Computed values

[HSE] Mg3Y3IrCuZn [P3], neutral O interstitial, 27-atom cell, from the pure elements (remark: doubtful: it includes the strain energy of another functional's geometry): E_form = -4.3 eV
[vdW-DF-C09] intermetallic MnAu9Ag2 [P4/mmm] (remark: not the ground state): near-Fermi-level density of states (DOS, window half-width ≈ 0.4 eV) = 0.353 states/eV per atom, near-E_F spin polarization = -21.98 %, maximum site-projected spin moment = 4.187 μB
[HISS] intermetallic Mo2RhNi (110) surface [Pmmm], 8.8 Å film: calculated VBM–CBM gap = 0.0 eV
[HSE] Sc6Ru5Ge (scandium ruthenium germanide) [Immm], (001) face, 6.7 Å film (remark: doubtful: it includes the strain energy of another functional's geometry): surface energy γ = 2.4 J/m²
[PET-MAD-S 1.6 (machine-learned potential)] intermetallic Mg3La3Pt2Pd [P-62m]: min. optical phonon freq. at Γ (imag. as negative) = 64.52 cm^-1
[r²SCAN] Mg2NiS4 [Imma]: near-Fermi-level density of states (DOS, window half-width ≈ 0.4 eV) = 0.452 states/eV per atom
[MACE-MPA-0 (machine-learned potential)] Au7AgSn2Sb2 (gold silver tin antimonide) [C2/m], Ge substitutional on Sn, 1 in 8: energy of substitution = 0.3 eV
[r²SCAN] WAs4 (tungsten arsenide) [C2/c]: atomic volume = 20 Å3/atom
[HSE] Al5GaGeBN8 [Fmm2], far pair (remark: doubtful: it includes the strain energy of another functional's geometry): pairwise interaction energy ΔE_int (positive = repulsive) = -1.194 eV
[LDA] ordered ZrS0.4Se1.6 [P-1], Bi substitutional on S, 1 in 4: calculated E_LUMO − E_HOMO = 0.000 eV
[GGA-PBEsol] intermetallic Au4Ag3Sn2 [C2/m]: bulk modulus B = 117 GPa
[HSE12s] Y2GeCl2 [R-3m], atomically thin sheet, 3 layers: IP = 4.5 eV